Computed values

According to PBEsol+DMFT, FeGa2Al6 (space group P-62m) has a largest lasting moment of a d shell in the paramagnet of 0.363 μB, a largest instantaneous moment of a d shell of 1.652 μB and a mass enhancement of the quasiparticles of 1.405.
At the DFT (LDA) level, Bi2GeSe4 (space group R3m, No. 160) shows a lowest optical phonon at the zone centre (negative if imaginary) of 38.43 cm⁻¹.